First-principles data

Within rev-vdW-DF2, CH3C(CH3)OH on Cu(111) is found to have a smallest bond length between C of the adsorbate and Cu of the surface of 2.06 angstrom, a smallest bond length between O of the adsorbate and Cu of the surface of 2.22 angstrom, an intramolecular C–C bond length of the adsorbed species of 1.52 angstrom and a C–O bond distance in the adsorbate of 1.47 angstrom.